Formula & Space group & Case & Theory & Result \\
\hline
HfS2 & R-3m & - & DFT-LDA & frequency of the lowest Γ-point optical mode (negative values denote imaginary frequencies) 153.3 cm⁻¹ \\
As1 Br2 Cl4 Cs2 Na1 & I4/mmm & - & r2SCAN meta-GGA & frequency of the lowest Γ-point optical mode (negative values denote imaginary frequencies) 21.67 cm⁻¹; direction-averaged optical dielectric constant 3.306; directionally averaged long-wavelength refractive index 1.818; birefringence Δn (n$_e$ − n$_o$) 0.075 \\
cubic CoNbSi & F$\bar{4}$3m & - & r2SCAN meta-GGA & frequency of the lowest Γ-point optical mode (negative values denote imaginary frequencies) 288.1 cm⁻¹; average lattice thermal conductivity at 300 K 39.12 W/(m K); Tr(κ$_L$)/3 at 300 K with zero isotopic mass variance 39.34 W/(m K) \\
rhombohedral Al$_3$As$_6$Ga$_4$P & R3m & -1.5% strain applied along the [0001] axis & SevenNet-0 (machine-learned potential) & frequency of the lowest Γ-point optical mode (negative values denote imaginary frequencies) 34.11 cm⁻¹ \\
cubic Ba$_6$Se$_8$Zr & Fm$\bar{3}$m & - & PET-OMAD-S (machine-learned potential) & frequency of the lowest Γ-point optical mode (negative values denote imaginary frequencies) 44.20 cm⁻¹; average lattice thermal conductivity at 300 K 1.853 W/(m K); Tr(κ$_L$)/3 at 300 K with zero isotopic mass variance 1.863 W/(m K) \\
monoclinic Ag$_3$CuNi & Cm & under an applied pressure of 16 GPa & DFT (PBEsol) & frequency of the lowest Γ-point optical mode (negative values denote imaginary frequencies) 132.2 cm⁻¹ \\
K2NiBr5 & I4mm & - & SevenNet-l3i5 (machine-learned potential) & frequency of the lowest Γ-point optical mode (negative values denote imaginary frequencies) 26.43 cm⁻¹ \\
Ca2Cd3Se4Te & Cm & +2.25% uniaxial strain along [100] & HSE06 hybrid DFT & frequency of the lowest Γ-point optical mode (negative values denote imaginary frequencies) 25.16 cm⁻¹ \\
orthorhombic AgAuCuNbTe$_4$ & P222 & - & HSE06 hybrid DFT & frequency of the lowest Γ-point optical mode (negative values denote imaginary frequencies) 40.33 cm⁻¹ \\
trigonal ordered Sc$_{0.5}$Ga$_{0.5}$N & P3m1 & -1.5% strain applied along the [1$\bar{1}$00] axis & DFT (PBEsol) & frequency of the lowest Γ-point optical mode (negative values denote imaginary frequencies) 141.6 cm⁻¹ \\
orthorhombic SnZn$_2$Zr$_2$ & Cmmm & - & HSE06 hybrid DFT & frequency of the lowest Γ-point optical mode (negative values denote imaginary frequencies) 90.19 cm⁻¹ \\
tetragonal Co$_2$Fe$_8$GeSn & I4/mmm & - & DFT (PBEsol) & frequency of the lowest Γ-point optical mode (negative values denote imaginary frequencies) 124.4 cm⁻¹ \\
orthorhombic Cl$_2$LiO$_4$Sb$_3$ & Amm2 & biaxial ε$_∥$ = +2%, (100) plane & r2SCAN meta-GGA & frequency of the lowest Γ-point optical mode (negative values denote imaginary frequencies) 66.75 cm⁻¹ \\
cubic ordered Hg$_{0.75}$Zn$_{0.25}$S & P$\bar{4}$3m & - & r2SCAN meta-GGA & frequency of the lowest Γ-point optical mode (negative values denote imaginary frequencies) 21.36 cm⁻¹ \\
tetragonal C$_4$MoNbTi$_2$ & P4mm & - & PET-MAD-S 1.6 (machine-learned potential) & frequency of the lowest Γ-point optical mode (negative values denote imaginary frequencies) 104.5 cm⁻¹ \\
monoclinic AlAsIn$_3$Sb$_3$ & Cm & uniaxial strain ∥ [100]: -1.5%, transverse dimensions constant & DFT (PBEsol) & frequency of the lowest Γ-point optical mode (negative values denote imaginary frequencies) 40.87 cm⁻¹ \\